Within GFN1-xTB (tight binding), Ti2CN (Pmmn) (uniaxial [100] strain of +1.6%) is found to have a volume of 9.6 Å³/atom.